- full-Heusler ScNi2Sn: r²SCAN superconducting gap parameter Δ 0.13 meV, relative variation of the superconducting energy gap Δ 69 %, superconducting London penetration depth 61 nm, SC coherence length (ξ) 440 nm, electronic specific heat coefficient γ including electron-phonon enhancement 7.6 mJ/(K² mol of formula units), density of states at the Fermi level for both spins 0.54 per eV per atom